Computed values

SiO2 (P4_12_12) (low-cristobalite structure, sheared along [100] on the (010) plane, other five stress components relaxed) was studied in r2SCAN meta-GGA (remark: past the first instability in r2SCAN), where its smallest silicon–oxygen separation at maximum stress between atoms that were neighbours at zero strain equals 1.62 Å and its longest Si-O distance at maximum stress among pairs that are neighbours in the undeformed lattice equals 1.65 Å.

the gas-phase ion-pair formation e⁻ + V(NMe2) → V⁻ + NMe2⁺ (rearranged) + e⁻ was studied in B2GP-PLYP-D3(BJ)//ωB97X-D3(BJ) (remark: not checked against measurements), where its thermodynamic threshold (T = 0 K) equals 8.21 eV.